formula; space group; case; theory; remark; result
gas-phase ion-pair formation e⁻ + Rh(thd)(CO)2 → Rh(thd)(CO)⁻ + CO⁺ + e⁻; -; thd: 2,2,6,6-tetramethyl-3,5-heptanedionato; ωB97M-V//ωB97X-D3(BJ); not checked against measurements; Eth (thermochemical, 0 K) 14.73 eV
alpha-quartz silicon(IV) oxide; P3_221, No. 154; nitrogen on the oxygen site neighboring arsenic on the silicon site (NO–AsSi), in its lowest form at each charge; DD-r²SCAN; not checked against measurements; "minimum principal component of the elastic dipole tensor for q = 0 (positive = expansive) -2.0 eV; P2 (q = 0), elastic dipole tensor eigenvalue with P1 ≤ P2 ≤ P3 (positive for expansion) -0.7 eV; largest principal value of the elastic dipole tensor in charge state 0 (positive for lattice expansion) 2.6 eV"
a-Ga2O3; -; Ga atom (bonded to 5 O at 1.85 to 2.02 Å) (the 2nd highest in coupling of 3 such), defect-free, quenched sample 2; HSE06 on r²SCAN geometries; "such values missed their lab check; a learned potential made the glass"; ⁷¹Ga quadrupole coupling C_Q (eQV_zz/h) -12.9 MHz
MoO(OH)I2* + H* → MoOI2* + H2O* on Mo(111); -; -; RPBE//rev-vdW-DF2; "this method puts whole depositions too far uphill; a bond is so stretched that an adsorbate may be little more than its pieces"; ΔE_rxn (species adsorbed separately) 1.00 eV